Formula	Symmetry	Case	Theory	Result
ZrLa3Sb5	P6_3/mcm, #193	(0001)-oriented surface, top layer La3Sb3, then ZrSb2 and, on the other side, top layer ZrSb2, then La3Sb3	r²SCAN+rVV10	average surface energy 1.09 J/m²; average isotropic surface stress (positive = tensile) 0.2 N/m
Hf6C5N	C2/m, #12	(010)-oriented surface, top layer Hf2CN, then Hf2C2 and, on the other side, top layer Hf2C2, then Hf2C2	r2SCAN meta-GGA	average surface energy 3.68 J/m²; average isotropic surface stress (positive = tensile) 1.1 N/m
Zr2VMo3	R-3m	(10-11) surface, ending in VMo2 over Zr and, on the other side, ending in Zr over Mo	r2SCAN meta-GGA	average surface energy 2.75 J/m²; average isotropic surface stress (positive = tensile) 2.2 N/m
Ni12Y2As7	P-6, #174	(11-20)-oriented surface, top layer Ni (out of Ni2As), then Ni and, on the other side, top layer NiAs (out of Ni2As), then NiAs	r2SCAN meta-GGA	average surface energy 1.34 J/m²; average isotropic surface stress (positive = tensile) 1.2 N/m
Fe4TmB	P6/mmm, #191	(0001)-oriented surface, top layer TmFe2, then 3 Fe and, on the other side, top layer 3 Fe, then TmB2	r2SCAN meta-GGA	average surface energy 2.46 J/m²; average isotropic surface stress (positive = tensile) 1.0 N/m
CaAuSi	Imm2	(001) surface, ending in half a plane of Ca over 2 Au and, on the other side, ending in half a plane of Ca over Ca and 2 Si	r2SCAN meta-GGA	average surface energy 1.19 J/m²; average isotropic surface stress (positive = tensile) 0.5 N/m
full-Heusler AlMnCo2	-	(100)-oriented surface, top layer 2 Co, then MnAl and, on the other side, top layer MnAl, then 2 Co	r2SCAN meta-GGA	average surface energy 2.27 J/m²; average isotropic surface stress (positive = tensile) 2.6 N/m
LaRh2Ge2	I4/mmm	(101) surface, ending in La over Rh and, on the other side, ending in Rh over Ge	r2SCAN meta-GGA	average surface energy 1.49 J/m²; average isotropic surface stress (positive = tensile) 1.2 N/m
SnGe7Te8	R3m, #160	(01-15)-oriented surface, top layer 4 Te, then 4 Ge and, on the other side, top layer Sn, then 3 Ge	r²SCAN+rVV10	average surface energy 0.36 J/m²; average isotropic surface stress (positive = tensile) 0.3 N/m
Be12Mo	I4/mmm, #139	(101)-oriented surface, top layer a half-occupied layer of Be, then Be and 4 Be and, on the other side, top layer a half-occupied layer of Be, then MoBe4	r2SCAN meta-GGA	average surface energy 2.48 J/m²; average isotropic surface stress (positive = tensile) 1.6 N/m
NiBi12O20	I23, #197	(100)-oriented surface, top layer 2 O, then 4 Bi and, on the other side, top layer 2 O, then Bi2O2	r2SCAN meta-GGA	average surface energy 0.58 J/m²; average isotropic surface stress (positive = tensile) -0.2 N/m
Ho5Mg24	I-43m	(211) surface, ending in Mg over 2 Mg and, on the other side, ending in Mg over 2 Mg and 2 Mg	r2SCAN meta-GGA	average surface energy 0.93 J/m²; average isotropic surface stress (positive = tensile) 0.7 N/m
Ni3Ge2	Pmma	(101) surface, ending in half a plane of Ge over 2 Ni and, on the other side, ending in half a plane of Ge over Ge and Ni	r2SCAN meta-GGA	average surface energy 1.71 J/m²; average isotropic surface stress (positive = tensile) 1.3 N/m
CoCl2·H2O	Pna2_1, #33	(110)-oriented surface, top layer H, then H and O and, on the other side, top layer Cl, then H	r²SCAN+U+rVV10	average surface energy 0.33 J/m²; energy of occupied surface states above the valence band maximum 0.86 eV; energy of the lowest unoccupied surface state below the CBM 0.48 eV; average isotropic surface stress (positive = tensile) 0.1 N/m
Sc4Se3S	Cmmm	(010) surface, ending in Sc over 2 Se and, on the other side, ending in Sc2SeS over Sc	r2SCAN meta-GGA	average surface energy 0.54 J/m²; average isotropic surface stress (positive = tensile) 2.1 N/m
Al3Co4Si	P4/mmm, #123	(100)-oriented surface, top layer 4 Co, then Al3Si and, on the other side, top layer Al3Si, then 4 Co	r2SCAN meta-GGA	average surface energy 2.67 J/m²; average isotropic surface stress (positive = tensile) 2.5 N/m